DFT (PBEsol) gives cubic Cs in Im3̄m a density of 2.042 g/cm³, a mean distance to the nearest neighbour of 5.197 Å, a lattice constant a of 6.001 Å and a mean distance from the Cs site to its 8 nearest neighbours of 5.197 Å. In the lab, Cs (Im-3m) shows a density of 1.87 g/cm³ (bcc, 298 K) and a = 6.14 Å (bcc, 298 K).
DFT (PBE) gives rock-salt MgS in Fm-3m a density of 2.617 g/cm³, a mean distance to the nearest neighbour of 2.615 Å, a lattice constant a of 5.230 Å and a mean distance from the S site to its 6 nearest neighbours of 2.615 Å. In experiments on it, the density is 2.68 g/cm³ (cubic, theoretical density) and a = 5.19 Å (cF8).
rev-vdW-DF2 predicts that rhombohedral SnCd₄SeTe₄ in R3m has a density of 6.909 g/cm³, a mean distance to the nearest neighbour of 3.000 Å, a lattice constant a of 4.292 Å, a lattice constant c of 52.33 Å and a mean distance from the Cd site to its 6 nearest neighbours of 3.023 Å.
DFT (PBEsol) predicts that GeSi2O6 in C222 has a density of 2.830 g/cm³, a mean distance to the nearest neighbour of 1.630 Å, a lattice constant a of 5.143 Å, a lattice constant b of 9.049 Å, a lattice constant c of 5.669 Å and a mean distance from the Ge site to its 4 nearest neighbours of 1.731 Å.
DFT (PBEsol) predicts that Ti2NbCN2 in P3m1 has a density of 6.386 g/cm³, a mean distance to the nearest neighbour of 2.126 Å, a lattice constant a of 3.036 Å, a lattice constant c of 7.447 Å and a mean distance from the Nb site to its 6 nearest neighbours of 2.193 Å.
DFT-LDA gives rhombohedral Na₂ClBr in R3̄m a density of 3.006 g/cm³, a mean distance to the nearest neighbour of 2.789 Å, a lattice constant a of 3.979 Å, a lattice constant c of 19.50 Å and a mean distance from the Na site to its 6 nearest neighbours of 2.815 Å.
DFT (PBE) gives face-centered cubic Rh a density of 12.16 g/cm³, a mean distance to the nearest neighbour of 2.708 Å, a lattice constant a of 3.830 Å and a mean distance from the Rh site to its 12 nearest neighbours of 2.708 Å. When it is measured, the density is 12.41 g/cm³ (wrought metal) and a = 3.804 Å (cF4).
DFT (PBEsol) predicts that hexagonal Li₆CoPb₂ in P6̄2m has a density of 5.285 g/cm³, a mean distance to the nearest neighbour of 2.736 Å, a lattice constant a of 7.975 Å, a lattice constant c of 2.938 Å and a mean distance from the Pb site to its 11 nearest neighbours of 2.967 Å.